Calculated properties

At the r2SCAN+rVV10 level, the reaction Hf-O + NH3 → Hf-NH2 + H-O of one molecule with one Hf-O bond in amorphous phase of HfSiO4 (at one 2.11 Å bond picked as typical, with the attacked Hf bonded to 6 O, and the leaving O to 1 Si and 2 Hf at angles of 92° and 135° to the bond, at the transition state) (remark: a learned potential made the glass; other bonds change too; the attacked bond doesn't fully break) shows a q_Bader(attacked Hf) of 2.65 e, a Bader charge of the leaving oxygen of -1.46 e, an atoms-in-molecules (AIM) net charge of the molecule's nitrogen of -1.40 e and a QTAIM charge of the transferred H atom of 0.66 e.